Calculated properties

According to ωB97M-V/SMD//B3LYP-D4, the aqueous cleavage of the Ge-Si bond of GeH2(SiH3)-SiH3 (a cluster model of SiGe) by water (helped by NH3) (3 further explicit waters, etchant at 1 mol/L, direct path with no adduct) (remark: this method missed its lab check; no saddle was found, so a constrained structure stands in for it) has an electronic energy of the first transition state relative to the separated reactants (Ge-O forms, Ge-Si breaks and H transfer) of 98.9 kJ/mol.